Computed values

When Nb₄Cr₅MnFe₂ (space group Amm2) is calculated with DFT-r2SCAN, the ρλ product along the least favorable axis is 29.7 ×10⁻¹⁶ Ω m² and the spin polarization of the current is 4 %.
We ran DFT-r2SCAN on HgIn₂S₄ (space group Fd3̄m) and found that its ratio of bulk to shear moduli (K/G) is 3.16, its longitudinal acoustic velocity is 4.26 km s⁻¹, its vt is 2.01 km s⁻¹, its Debye velocity is 2.26 km s⁻¹, its Debye temperature θD is 236 K and its minimum phonon thermal conductivity is 0.56 W/(m·K).
We ran r2SCAN+U on Ba2PuTiO6 (space group Fm-3m) and found that its magnitude of CQ(Ti) is 1.99 MHz, its highest NQR transition frequency for Ti is 0.427 MHz, its Vzz at the O nucleus is 1.15 ×10²¹ V/m², its EFG asymmetry (O) is 0.37, its magnitude of CQ(O) is 0.712 MHz and its highest NQR transition frequency for O is 0.208 MHz.
When Li₄Sr₃Sb₄ (space group Immm) is calculated with r2SCAN+rVV10, the lightness (L*) is 64, the a* value is 0.00, the CIE 1976 b* coordinate is -7 and the C*ab is 7.
We ran DFT-r2SCAN on Y4Ir3Ag (space group R-3m) and found that its mean Y Bader volume is 14.3 Å3, its mean Ir Bader volume is 28.3 Å3 and its mean Ag Bader volume is 23.0 Å3.
We ran r2SCAN+rVV10 on CsNa₂AgCl₄ (space group Cmcm) and found that its Vzz at the Cs nucleus is 2.17 ×10²¹ V/m², its EFG asymmetry (Cs) is 0.17, its magnitude of CQ(Cs) is 0.180 MHz, its highest NQR transition frequency for Cs is 0.038 MHz, its Vzz at the Na nucleus is 0.46 ×10²¹ V/m² and its EFG asymmetry (Na) is 0.22.
When Hf3NbAl2 (space group P-3m1) is calculated with DFT-r2SCAN, the ΔHf is -0.33 eV/atom.
We ran DFT-r2SCAN on La₃Ni₂Si₄ (space group C2/m) and found that its abs. cross section per particle volume (small sphere in water, 400–700 nm) is 16 μm²/μm³ and its abs. cross section per particle volume (small sphere in water, 700–1350 nm) is 7.8 μm²/μm³.